Simulation summary

| Formula | Symmetry | Method | Result |
|---|---|---|---|
| PtNiO4 | Cmmm | r²SCAN+U | density ρ 8.42 g/cm³; energy relative to competing phases 41 meV/atom; D(E_F) 0.11 per eV per atom |
| ordered Ba2GaTa0.125Nb0.875O6 | I4mm | HSE06 | computed band-gap energy 4.11 eV |